Task: estimate the r2SCAN meta-GGA result for tin disulfide (Fd-3m, cubic).
Answer: formation energy -0.50 eV/atom
As measured, SnS2 (P-3m1) has a formation enthalpy of -167 kJ/mol (298 K).

Task: estimate the HSE06 hybrid DFT result for a film with its surfaces parallel to the (010) planes of Sr3PdCu (thickness: approx. 8 Å, indexing: ordered cell, substitution: Ca for outermost Sr).
Answer: WF 2.91 eV